DFT results

Q: What does r2SCAN meta-GGA give for CuSb2Yb [P4/nmm, No. 129]?
A: The density is 8.75 g/cm³, the energy above competing phases is -16 meV/atom, the cohesive energy is 3.37 eV/atom and the states at Fermi level is 0.60 per eV per atom.

Q: What does r²SCAN+rVV10 give for Mg3Sb2 [P-3m1]?
A: The net magnetic moment is 0.0 μB/atom.